1. zinc-blende SiGe (space group F-43m), substitutional Ta impurity at the Si site (Ta<sub>Si</sub>), chemically ordered alloy, total spin moment of 0 μ_B in the +1 charge state and 1 μ_B in the 0 charge state, with the +1 state in a metastable geometry: HSE06 (remark: such values missed their lab check) full width at half maximum of the emission band at 0 K for electron capture at charge +1 0.06 eV
2. the gas-phase dissociation MgCp(SH) → MgCp + SH: r²SCAN-D4//ωB97X-D3(BJ) (remark: not checked against measurements) ΔE<sub>diss</sub>(0 K) 3.54 eV
3. ferroelectric orthorhombic HfO<sub>2</sub>, substitutional C impurity at the O site (C<sub>O</sub>), charge -1, spin 1/2, on the O site with 4 Hf at a mean 2.18 Å, about C1 symmetry, nucleus: O with 3 Hf at 2.02 to 2.16 Å, 2.84 Å from the atom with the most spin: DD-PBE0 on HSE06 geometries (remark: the electron may be partly the host's own) isotropic hyperfine interaction with the oxygen-17 nucleus -6.09 MHz, oxygen-17 anisotropic hyperfine constant b, defined by A∥ = a + 2b -2.54 MHz, e²qQ/h for ¹⁷O 1.74 MHz, net unpaired spin inside the atomic Voronoi polyhedron 0.015 electrons
4. amorphous ternary oxide containing indium and gallium in a mole ratio of 1 to 2, In atom (bonded to 6 O; 2.52 Å from the defect) at an O vacancy (charge +2; the missing O was bonded to 4 In; nearest metals In at 2.0 Å, In at 2.2 Å, In at 2.5 Å, Ga at 3.2 Å and In at 3.5 Å): HSE06 on r²SCAN geometries (remark: such values missed their lab check, which had only other elements; a learned potential made the glass; includes a lasting rearrangement of the glass; the sign means little, as η is near 1) quadrupole coupling constant C_Q of ¹¹⁵In -299 MHz
5. diamond cubic Si (space group Fd-3m), substitutional Mg impurity (Mg<sub>Si</sub>), charge 0, spin 1, about C3v symmetry, nucleus: Si with 4 Si at 2.35 to 2.36 Å, 3.69 Å from the atom with the most spin, mean of 6 alike: r²SCAN on HSE06 geometries (remark: the isotropic part lacks core polarization) isotropic ²⁹Si hyperfine parameter A<sub>iso</sub> -8.49 MHz, anisotropic ²⁹Si hyperfine constant b (A∥ = a + 2b) -2.31 MHz
6. NiAl(110), Al/Ni-terminated: cyclo[CH<sub>2</sub>CH<sub>2</sub>CH<sub>2</sub>CH<sub>2</sub>CH]* → cyclo[CH<sub>2</sub>CH<sub>2</sub>CH<sub>2</sub>CHCH]* + H*: rev-vdW-DF2 (remark: not checked against measurements) Δ<sub>r</sub>E for separately adsorbed species -0.07 eV
7. gas-phase dissociative electron attachment e⁻ + ZrF2(NMe2)2 → ZrF2(NMe2) + NMe2⁻: r²SCAN-D4//ωB97X-D3(BJ) (remark: not checked against measurements) thermochemical threshold E<sub>th</sub>(0 K) 3.12 eV
8. the gas-phase dissociative ionization e⁻ + MgCl(NH2) → Mg(NH2)⁺ + Cl + 2 e⁻: CCSD(T)//ωB97X-D3(BJ) (remark: not checked against measurements) thermochemical threshold E<sub>th</sub>(0 K) 11.94 eV
9. ZnInGaO<sub>4</sub> (space group R3m), substitutional Co impurity at the Ga site (Co<sub>Ga</sub>), ordered model, q = 0, 2 unpaired e⁻, defect density 1e20 cm⁻³, orientational average: r²SCAN + T-matrix and Boltzmann transport (remark: this method missed its lab check; leaves out scattering by the defect's spin or reorientation; the real, disordered material conducts heat much less well) lattice contribution to the thermal conductivity at 200 K 42.3 W m-1 K-1, lattice contribution to the thermal conductivity at 400 K 17.0 W m-1 K-1, lattice contribution to the thermal conductivity at 600 K 10.7 W m-1 K-1
10. bare RuAl(110), F atom (bonded to C; one of 6 alike) of intact adsorbed hexafluoroacetylacetone (enol), coverage 1.00 per nm²: r²SCAN on r²SCAN+rVV10 geometries ground-state Bader charge of F -0.67 e, final-state Bader charge of F, including the core-hole charge 0.04 e, increase in the adsorbate's Bader electron population with the core hole (an overestimate of the charge transfer) 0.49, full span of initial-state F 1s XPS shifts within the set of like atoms (highest − lowest) 0.35 eV
11. SiCl4 adsorbed on bare anatase TiO2(101), coverage 0.86 per nm², intact: RPA+rSE@PBEsol//r²SCAN+rVV10 (remark: not checked against measurements; at best metastable, as a reacted form is lower in r2SCAN+rVV10) E<sub>ad</sub> (negative values indicate attraction to the surface) -0.73 eV
12. gas-phase dissociation BH(NEt2) → BH + NEt2: B2GP-PLYP-D3(BJ)//ωB97X-D3(BJ) (remark: not checked against measurements) ΔE<sub>diss</sub>(0 K) 4.70 eV
13. HfZrO<sub>4</sub> (space group Pc), C–Sr complex (C<sub>O</sub>–Sr<sub>Hf</sub>), polar orthorhombic phase, Hf and Zr in alternate (001) planes, charge +4, at a 3-fold site of O, C1 symmetry, local vibrational mode: the highest of 5, mainly a stretch of O-C: PBEsol at r²SCAN's lattice (remark: its lab check passed, but had no case like this; the structure changed as it relaxed) harmonic vibrational frequency 1521 1/cm
14. amorphous SiO2 with 4.1 OH per nm², Hf atom (in HfI2; bonded to 2 I, and to 2 O of the surface) of the adsorbed product of the step O-H* + O-HfI3* → (O)2HfI2* + HI (earlier: HfI4 binds at O-H and loses I as HI), coverage 0.69 per nm²: HSE06 ΔSCF on r²SCAN+rVV10 geometries (remark: not checked against measurements; one small patch, and a learned potential made the glass; the surface is metastable, as it has a lower form; the product may have lower forms; less sure for a transition metal in a compound) Hf 4f7/2 CLS relative to Hf coordinated to 4 I in an isolated HfI<sub>4</sub> molecule -0.40 eV
15. an isolated pair of neutral He and Li atoms, lowest electronic state found, head-on collision, by centre-of-mass energy: scalar-relativistic ωB97M-V (remark: not checked against measurements) classical turning point at 1 eV 1.309 Å, classical turning point at 3 eV 1.030 Å, classical turning point at 10 eV 0.769 Å, classical turning point at 30 eV 0.540 Å, classical turning point at 100 eV 0.3024 Å, classical turning point at 300 eV 0.151 Å
16. CH<sub>3</sub>C(CH<sub>3</sub>)OH adsorbed on the Ru (0001) facet: r²SCAN+rVV10//rev-vdW-DF2 (remark: the same calculation in rev-vdW-DF2 missed its lab check) energy of formation from CH<sub>4</sub>(g), H<sub>2</sub>O(g) and H<sub>2</sub>(g) 1.76 eV
17. SiF<sub>2</sub>I<sub>2</sub> on the silicon-terminated PtSi(011) surface, Miller index referred to axes b < a < c: rev-vdW-DF2 (remark: this method missed its lab check) adsorption energy, with more negative values meaning stronger binding -0.48 eV, formation energy w.r.t. HF(g) + SiH<sub>4</sub>(g) + HI(g) + H<sub>2</sub>(g) -4.24 eV
18. amorphous WO<sub>3</sub> slab with a surface OH density of 4.1 per nm², modeling the native oxide on tungsten, HfCl4 adsorbed on a full inhibitor layer of acetic acid (bound by AcOH + OH* → C2H3O2* + H2O; 3.4 per nm²), 1.46 nm² periodic slab model: transition-state theory on HSE06-D3(BJ)//r²SCAN+rVV10 (remark: not checked against measurements; one patch of a glass that a learned potential made; with estimated vibrations) molecular desorption activation energy from the local Arrhenius slope at 250 °C 1.40 eV, decadic logarithm of the molecular desorption rate constant in s⁻¹ at 150 °C 1.6, decadic logarithm of the molecular desorption rate constant in s⁻¹ at 250 °C 4.8, decadic logarithm of the molecular desorption rate constant in s⁻¹ at 350 °C 6.9
19. dissociation of an isolated SiCl<sub>2</sub>(OH)<sub>2</sub> molecule into SiCl(OH)<sub>2</sub> and Cl⁻ upon capture of a free electron: PBE0-D3(BJ)//ωB97X-D3(BJ) (remark: not checked against measurements) thermochemical threshold E<sub>th</sub>(0 K) 1.29 eV
20. regular Si-Si bond with added 2 F near the interface of Si4O5N2 on Si(001), located in Si, interface 1 at a distance of 1.0 Å: HSE06 (remark: one site in one model; not checked against measurements) reaction energy ΔE for passivation with a reservoir of F<sub>2</sub> molecules (Fermi level in the middle of the silicon band gap, negative when exothermic) -7.55 eV, passivation reaction energy (negative if exothermic) from 2 HF, releasing H2 (Fermi level at mid-gap of Si) -1.74 eV
21. SiHCl<sub>3</sub>/Ge(100)-p(2×2), clean surface with buckled dimers, not dissociated, surface concentration 0.78E14 cm-2: r²SCAN+rVV10 (remark: this method missed its lab check; at best metastable, as a reacted form is lower in r2SCAN+rVV10) E<sub>ad</sub> (negative values indicate attraction to the surface) -0.48 eV
22. the gas-phase reaction AsMe2(NiPr2) → AsMe2 + NiPr2: r²SCAN-D4//PBE0-D3(BJ) (remark: not checked against measurements) bond dissociation enthalpy (BDE) at 298 K 201.8 kJ/mol
23. non-crystalline SiOCN with 11 atom % H (represented by Si<sub>40</sub>O<sub>40</sub>N<sub>18</sub>C<sub>10</sub>H<sub>14</sub>), one He atom, lowest-energy site in one cell, centered 3.01 Å from the nearest atom of the pristine glass, shortest contact He–H 3.01 Å: PBE0-D3(BJ) on r²SCAN+rVV10 geometries (remark: not checked against measurements; the glass is a bond-switching model) insertion energy (from the gas phase, negative when bound) -0.05 eV
24. Mo3Al (space group Pm-3n), interstitial H, another low site, H next to 4 Mo, 1.75 Å from the nearest ideal Mo site: r²SCAN+rVV10 on rescaled r²SCAN geometries (remark: not checked against measurements) ZPE-uncorrected site energy measured from the r2SCAN-preferred hydrogen site (coordination of 3 Mo and 1 Al) 0.06 eV
25. gas-phase reaction AlH(CH3)I → Al(CH3)I + H: a collision-limit estimate on CCSD(T)//PBE0-D3(BJ) with Lindemann falloff (remark: not checked against measurements) decadic logarithm of the maximum rate coefficient in s⁻¹ at 300 °C in 100 Pa of N<sub>2</sub> -15.5
26. TaSi<sub>2</sub> (space group P6<sub>2</sub>22), vacancies created by randomly removing Si atoms, 9% of Si sites, equivalent to 5.8 per 100 total lattice sites, no thermal vibrations, isotropic average: r²SCAN + Kubo-Greenwood on PBEsol geometries (remark: not checked against measurements) residual resistivity ρ<sub>0</sub> 168 μΩ-cm, concentration-normalised residual resistivity of the defects 29 μΩ cm per % of sites
27. Pt (space group Fm-3m), freestanding 1.8-nm-thick (110)-oriented thin film, 13-monolayer film, J ∥ [1-10], 300 K: PBEsol (remark: not checked against measurements) ballistic conductance per unit width 43.9 G₀/nm, ballistic conductance per unit cross-sectional area 1.89 ×10¹⁵ S/m², area-normalized ballistic conductance relative to bulk 0.884, fraction of bulk conductivity at the same constant scattering time 0.746
28. clean Co(0001), ordered monolayer of the phosphonic acid C6H7O3P (R-PO(OH)2 → RPO3* + H2, R = phenyl), molecular coverage 4.76 nm⁻², 2 per periodic cell: r²SCAN+rVV10 on rev-vdW-DF2 geometries (remark: not checked against measurements; uncertain by about 0.2 μB) change in slab spin moment due to the molecular overlayer (ferromagnetic state) 1.1 μB per molecule
29. wurtzite Al0.67Sc0.33N with Ga on 16.7% of the cation sites, (0001) film at 0% biaxial strain, one quasi-random Al24Sc16Ga8N48 cell: LDA (remark: the same calculation in r2SCAN+rVV10 missed its lab check) thickness coupling coefficient kt² 21.7 %
30. amorphous In-Ga-Zn oxide (In:Ga:Zn = 1:1:2), O atom (bonded to 1 In, 1 Ga and 1 Zn; to 1 In, 1 Ga and 2 Zn without the defect; 3.69 Å from the defect) at interstitial H (charge -1; as a hydroxyl; nearest metals In at 2.5 Å, In at 2.6 Å, Zn at 2.6 Å, Zn at 2.8 Å and In at 2.9 Å): LAK on r²SCAN geometries (remark: such values missed their lab check; a learned potential made the glass; metals trap two of the electrons, and in HSE06 such forms are almost never as stable as charge +1) ¹⁷O quadrupolar coupling constant C_Q 4.23 MHz
31. PO* → O* + P* on Si-terminated NbSi<sub>2</sub>(10-12): RPBE//rev-vdW-DF2 (remark: not checked against measurements; the surface itself rearranges) Δ<sub>r</sub>E for separately adsorbed species -1.55 eV
32. cubic Y<sub>2</sub>O<sub>3</sub> (space group Ia-3), substitutional Si impurity at the Y site (Si<sub>Y</sub>), charge -1, on the Y site with 6 O at 2.25 to 2.33 Å, atom: O with 1 Si at 1.70 Å and 3 Y at 2.40 to 2.47 Å, 1.7 Å from the defect: PBEsol ΔSCF on r²SCAN geometries (remark: such values missed their lab check) O 1s core-level shift relative to the perfect crystal 0.66 eV